## Ti16SiC8As7 in P-6m2
r²SCAN results
V/N: 13.2 Å3/atom

## CsLa3O5 in No. 62
HSEsol results
theoretical band gap Eg: 5.00 eV

## Ba16Hf15SiO48 in Fm-3m, no spin
HSE results
density: 8.24 g/cm³

## CoAl3O6(0001) slab in No. 146, no spin
r²SCAN results
remark: may be polar
E_surf: 2.16 J/m²